Aluminum on the magnesium site in MgZn2S3 in #44 (in the growth regime where the defect forms most readily) was studied in r2SCAN with HSE06 band edges, where its formation energy in the +1 charge state with the Fermi level at the valence band maximum equals -2.31 eV, its formation energy in the 0 charge state with the Fermi level at the valence band maximum equals 1.33 eV and its formation energy in the -1 charge state with the Fermi level at the valence band maximum equals 5.00 eV.

Within r2SCAN+rVV10 with HSE06 band edges, fluorine on the selenium site in TeSe2 in #166 (in the growth regime where the defect forms most readily) is found to have a formation energy in the +1 charge state with the Fermi level at the valence band maximum of 0.15 eV, a formation energy in the 0 charge state with the Fermi level at the valence band maximum of 0.56 eV and a formation energy in the -1 charge state with the Fermi level at the valence band maximum of 1.36 eV.

Within r2SCAN with HSE06 band edges, Mo vacancy in Ag2Mo2O7 in P-1 (site 2i at 0.33 0.32 0.75, in equilibrium with the phases into which the crystal would decompose) (remark: further charges may be stable) is found to have a formation energy in the -6 charge state with the Fermi level at the valence band maximum of 16.61 eV.

Within r2SCAN with HSE06 band edges, aluminum on the magnesium site in Li2MgBr4 in #65 (in the growth regime where the defect forms most readily) (remark: further charges may be stable) is found to have a formation energy in the +1 charge state with the Fermi level at the valence band maximum of -2.63 eV, a formation energy in the 0 charge state with the Fermi level at the valence band maximum of 1.66 eV and a formation energy in the -1 charge state with the Fermi level at the valence band maximum of 5.91 eV.

A tellurium antisite on the sulfur site in Ag2GeTe2S in #36 (in the growth regime where the defect forms most readily) was studied in r2SCAN+rVV10 with HSE06 band edges (remark: Its formation energy is below zero at every Fermi level, so either the crystal takes up this defect in bulk, or a competing phase that would limit it isn't listed), where its formation energy in the 0 charge state with the Fermi level at the valence band maximum equals -0.11 eV, its formation energy in the -1 charge state with the Fermi level at the valence band maximum equals 0.53 eV and its formation energy in the -2 charge state with the Fermi level at the valence band maximum equals 1.67 eV.

Within r2SCAN with HSE06 band edges, a calcium self-interstitial in Ba2CaF6 in #71 (in the growth regime where the defect forms most readily) is found to have a formation energy in the +2 charge state with the Fermi level at the valence band maximum of -11.90 eV.

Within r2SCAN+rVV10 with HSE06 band edges, antimony on the tellurium site in GaGeTe in #166 (in the growth regime where the defect forms most readily) is found to have a formation energy in the 0 charge state with the Fermi level at the valence band maximum of 0.62 eV and a formation energy in the -1 charge state with the Fermi level at the valence band maximum of 0.64 eV.

An oxygen vacancy defect in TeOF2 in #4 (at (0.2, 0.54, 0.94) on Wyckoff site 2a, growth optimized to form this defect) was studied in r2SCAN+rVV10 with HSE06 band edges (remark: further charges may be stable), where its formation energy in the +2 charge state with the Fermi level at the valence band maximum equals -4.73 eV, its formation energy in the +1 charge state with the Fermi level at the valence band maximum equals -1.13 eV and its formation energy in the 0 charge state with the Fermi level at the valence band maximum equals 1.18 eV.

Antimony on the tin site in stannite Ag2CdSnS4 (in the growth regime where the defect forms most readily) was studied in r2SCAN+rVV10 with HSE06 band edges, where its formation energy in the +1 charge state with the Fermi level at the valence band maximum equals -0.06 eV, its formation energy in the 0 charge state with the Fermi level at the valence band maximum equals 0.89 eV and its formation energy in the -1 charge state with the Fermi level at the valence band maximum equals 2.20 eV.

The hydrogen interstitial in BiInSe3 in #160 (in the growth regime where the defect forms most readily) was studied in r2SCAN+rVV10 with HSE06 band edges, where its formation energy in the +1 charge state with the Fermi level at the valence band maximum equals 0.50 eV, its formation energy in the 0 charge state with the Fermi level at the valence band maximum equals 1.72 eV and its formation energy in the -1 charge state with the Fermi level at the valence band maximum equals 3.23 eV.

Within r2SCAN with HSE06 band edges, a selenium vacancy defect in Sr2Bi2O2Se3 in #12 (Wyckoff position 4i (0.37, 0, 0.29), at the chemical potential limit that most favours the defect) (remark: further charges may be stable) is found to have a formation energy in the +2 charge state with the Fermi level at the valence band maximum of -0.33 eV, a formation energy in the +1 charge state with the Fermi level at the valence band maximum of 0.51 eV and a formation energy in the 0 charge state with the Fermi level at the valence band maximum of 1.28 eV.

Se vacancy in Ta2Pt3Se8 in Pbam (site 4h at 0.07 0.37 0.5, in the growth that favours it most) was studied in r2SCAN with HSE06 band edges, where its formation energy in the 0 charge state with the Fermi level at the valence band maximum equals 1.64 eV and its formation energy in the -1 charge state with the Fermi level at the valence band maximum equals 3.07 eV.

Within r2SCAN with HSE06 band edges, chlorine on the oxygen site in thortveitite-type Sc2Si2O7 (Wyckoff 2c, x = 0, y = 0, z = 0.5, in the chemical potential limit that most favors the defect) is found to have a formation energy in the +1 charge state with the Fermi level at the valence band maximum of -1.90 eV, a formation energy in the 0 charge state with the Fermi level at the valence band maximum of 3.61 eV and a formation energy in the -1 charge state with the Fermi level at the valence band maximum of 9.68 eV.

Within r2SCAN with HSE06 band edges, cerium on the zinc site in zincite (ZnO) (in the growth regime where the defect forms most readily) (remark: further charges may be stable) is found to have a formation energy in the +2 charge state with the Fermi level at the valence band maximum of -2.62 eV and a formation energy in the +1 charge state with the Fermi level at the valence band maximum of -0.97 eV.

Lanthanum on the barium site in BaMg3TiN4 in #8 (in the growth regime where the defect forms most readily) was studied in r2SCAN with HSE06 band edges (remark: further charges may be stable), where its formation energy in the +1 charge state with the Fermi level at the valence band maximum equals -1.89 eV.

Within r2SCAN with HSE06 band edges, magnesium on the aluminum site in Sr3Al2P4 in #15 (in the growth regime where the defect forms most readily) (remark: further charges may be stable) is found to have a formation energy in the +1 charge state with the Fermi level at the valence band maximum of 1.09 eV, a formation energy in the 0 charge state with the Fermi level at the valence band maximum of 1.08 eV and a formation energy in the -1 charge state with the Fermi level at the valence band maximum of 1.23 eV.

Within r2SCAN with HSE06 band edges, Ge on Mg's site in Ag2MgGeS4 in I-4 (in the growth that favours it most) (remark: further charges may be stable) is found to have a formation energy in the +2 charge state with the Fermi level at the valence band maximum of -1.20 eV, a formation energy in the +1 charge state with the Fermi level at the valence band maximum of -0.13 eV and a formation energy in the 0 charge state with the Fermi level at the valence band maximum of 0.97 eV.

O vacancy in Li2PdO2 in Immm (in the growth that favours it most) was studied in r2SCAN with HSE06 band edges (remark: further charges may be stable), where its formation energy in the +1 charge state with the Fermi level at the valence band maximum equals 1.98 eV, its formation energy in the 0 charge state with the Fermi level at the valence band maximum equals 1.77 eV and its formation energy in the -1 charge state with the Fermi level at the valence band maximum equals 4.22 eV.

Calcium on the sodium site in Na6MgS4 in #186 (Wyckoff 6c, x = 0.47, y = 0.53, z = 0.33, in the chemical potential limit that most favors the defect) was studied in r2SCAN with HSE06 band edges, where its formation energy in the +1 charge state with the Fermi level at the valence band maximum equals -2.22 eV and its formation energy in the 0 charge state with the Fermi level at the valence band maximum equals 1.27 eV.

Cl on O's site in CaMgP2O7 in P-1 (site 2i at 0.37 0.1 0.66, in the growth that favours it most) was studied in r2SCAN with HSE06 band edges, where its formation energy in the +1 charge state with the Fermi level at the valence band maximum equals -1.81 eV, its formation energy in the 0 charge state with the Fermi level at the valence band maximum equals 3.35 eV and its formation energy in the -1 charge state with the Fermi level at the valence band maximum equals 7.18 eV.

Within r2SCAN with HSE06 band edges, the hydrogen interstitial in In7GaO12 in #15 (in the growth regime where the defect forms most readily) is found to have a formation energy in the +1 charge state with the Fermi level at the valence band maximum of -1.87 eV and a formation energy in the 0 charge state with the Fermi level at the valence band maximum of 0.77 eV.

Titanium on the silicon site in hafnon (HfSiO4) (in the growth regime where the defect forms most readily) was studied in r2SCAN with HSE06 band edges (remark: further charges may be stable), where its formation energy in the 0 charge state with the Fermi level at the valence band maximum equals 1.00 eV, its formation energy in the -1 charge state with the Fermi level at the valence band maximum equals 6.71 eV and its formation energy in the -2 charge state with the Fermi level at the valence band maximum equals 13.54 eV.

Within r2SCAN with HSE06 band edges, aluminum on the silicon site in beta-SiB3 (Wyckoff site 8h, x = 0, y = 0.15, z = 0.0, growth conditions giving the lowest defect formation energy) (remark: further charges may be stable) is found to have a formation energy in the 0 charge state with the Fermi level at the valence band maximum of 1.23 eV and a formation energy in the -1 charge state with the Fermi level at the valence band maximum of 2.45 eV.

Within r2SCAN+rVV10 with HSE06 band edges, Sn on In's site in AgInTe2 in I-42d (in the growth that favours it most) is found to have a formation energy in the +1 charge state with the Fermi level at the valence band maximum of 0.01 eV, a formation energy in the 0 charge state with the Fermi level at the valence band maximum of 0.80 eV and a formation energy in the -1 charge state with the Fermi level at the valence band maximum of 1.92 eV.